We ran HISS on a (100) slab of Ta4W (roughly 7 Å in thickness, a {210} face of the cubic parent, outermost tantalum substituted with niobium) and found that its density of electronic states g(E) within roughly 0.2 eV on either side of the Fermi level is 0.715 states/eV per atom. When the (10-10) facet of rhombohedral Co2Ga4RuY (space group R-3m) (3.5 Å thick) is calculated with PBEsol, the surface energy is 1.79 J m-2. We ran SCAN+rVV10 on the (11-20) facet of rhombohedral CoSi4Ti (space group R-3m) (3.6 Å thick) (remark: doubtful: it includes the strain energy of another functional's geometry) and found that its surface energy is 1.86 J m-2. We ran PBEsol on Cl substituting for O in K4IrO4 (space group C2/m) (1 in 16) (remark: doubtful: the cell isn't fully relaxed) and found that its theoretical maximum gap around the Fermi energy is 0.268 eV and its theoretical HOMO-LUMO energy gap ΔE_HL is 0.019 eV. When v_V^0 (site 1 of 5) in monoclinic FeV11 (space group C2/m) (24-atom cell, Fe-rich growth conditions) is calculated with PET-OMat-S (machine-learned potential), the formation energy E_f is 2.23 eV. When SnGe4S2Se3 (space group R3m) is calculated with MACE-MPA-0 (machine-learned potential), the lowest zone-center optical phonon frequency (negative if imaginary) is 37.50 cm-1. When S_N (site 2 of 2) in hexagonal NTa2 (space group P-31m) (1 out of 9) is calculated with AM05 (remark: doubtful: it includes the strain energy of another functional's geometry), the ΔE_sub is 3.19 eV. We ran r2SCAN on the (110) facet of cubic CuGaZr (space group F-43m) (6.3 Å thick) and found that its surface energy is 2.07 J m-2. When the (001) facet of monoclinic Ca4InPd (space group C2/c) (11.2 Å thick) is calculated with MACE-MPA-0 (machine-learned potential), the surface energy is 0.56 J m-2. We ran WC on Sr substituting for Ta in Ba2LaTaO6 (space group R-3) (1 in 4) (remark: doubtful: it includes the strain energy of another functional's geometry) and found that its ΔE_sub is 9.20 eV. When monoclinic Ag7In3 (space group C2/m) is calculated with r2SCAN, the cell volume per atom is 18.7 Å3/atom. When triclinic Ge2Mg3O12Si2Zn (space group P1) is calculated with PBEsol, the effective mass of electrons is 0.39 m_e. We ran HSE06 on the (11-20) surface of InGa4P5 (space group R3m) (3.9 Å film) and found that its theoretical E_g (direct) is 2.782 eV. We ran PBEsol on the (001) facet of monoclinic Ga3La (space group C2/m) (13.9 Å thick) and found that its workfunction is 3.89 eV. We ran mTASK on V_Se^0 in orthorhombic BaSSe (space group Cmcm) (periodic cell with 30 atoms) and found that its theoretical maximum gap around the Fermi energy is 2.316 eV and its theoretical HOMO-LUMO energy gap ΔE_HL is 2.316 eV. We ran MACE-MPA-0 (machine-learned potential) on P_Se in 2H-NbSe2 (1 out of 16) (remark: doubtful: it includes the strain energy of another functional's geometry) and found that its ΔE_sub is 1.89 eV.